Computed values

formula, case, theory, remark, mean length of the stretching bonds [Å], Cartesian force constant between the bond's two atoms (along the bond) [eV/Å²], share of the named motion in the band [%]
α-cristobalite SiO₂(101) with a single-silanol density of 4.9 nm⁻², "band of the Si-O stretch of OH bonded to Si (mixed with the motion of the slab's own bonds; the higher in wavenumber of 2 such; 2 modes per cell) at the reacting site after the step Ru(chd)(CO)3 → Ru(chd)(CO)2* + CO (chd = 1,3-cyclohexadiene), in-plane cell area of 1.6 nm²", r2SCAN+rVV10, the product may have lower forms, 1.620, 28.2, 68